Nb-Cu-Sn compound Nb2CuSn in No. 123, neutral V_{Cu} center, 32-atom cell | HISS | electronic density of states near the Fermi level (within about 0.4 eV): 0.354 states/eV per atom
Co-Cu-Al compound Co2Cu5Al5 in No. 156 | GGA-PBEsol | electronic density of states near the Fermi level (within about 0.4 eV): 0.532 states/eV per atom | near-EF spin polarization: -21.69 % | maximum local spin moment: 1.015 μ_B
strontium hafnium platinum germanide (Sr2HfPt4Ge3) in No. 21, Au_{Pt} center (site 1 of 3), 1 in 12 | HSE06 | electronic density of states near the Fermi level (within about 0.4 eV): 0.418 states/eV per atom
zirconium titanium tin silicide (Zr3Ti3Sn2Si) in No. 189, Mo_{Zr} center, 1 in 9 | HSE12s | electronic density of states near the Fermi level (within about 0.4 eV): 0.379 states/eV per atom
Ta-Co-Ni compound TaCo2Ni in No. 123, neutral V_{Ta} center, 32-atom cell | r²SCAN | electronic density of states near the Fermi level (within about 0.4 eV): 0.533 states/eV per atom | near-EF spin polarization: -77.61 % | total magnetization of the cell: 11.43 μ_B | maximum local spin moment: 1.173 μ_B
calcium gold aluminum germanide (CaAuAl4Ge2) in No. 166, Pb_{Al} center (next to 1 Au and 3 Ge), 1 in 16 | MS0 | electronic density of states near the Fermi level (within about 0.4 eV): 0.176 states/eV per atom
Mg4LaIr2 in P42/mnm | v2-sregTM | electronic density of states near the Fermi level (within about 0.4 eV): 0.412 states/eV per atom
Ge5Si2C in Cmm2, neutral Cu interstitial, 32-atom cell | GFN1-xTB (tight binding) | electronic density of states near the Fermi level (within about 0.4 eV): 0.372 states/eV per atom